formula & symmetry & theory & result \\
\hline
LaYAl$_{2}$O$_{6}$ & R32, no. 155 & PBE & lattice constant a 5.370 Å; lattice constant c 13.02 Å; density 5.788 g/cm³; mean distance to the nearest neighbour 2.005 Å; shortest distance from Al to its first shell of neighbours 1.910 Å; longest distance from Al to its first shell of neighbours 1.935 Å \\
BaAl$_{2}$SnO$_{6}$ & P4/mmm, no. 123 & PBEsol & lattice constant a 3.799 Å; lattice constant c 7.388 Å; density 6.323 g/cm³; mean distance to the nearest neighbour 2.009 Å; shortest distance from Sn to its first shell of neighbours 2.497 Å; longest distance from Sn to its first shell of neighbours 2.686 Å \\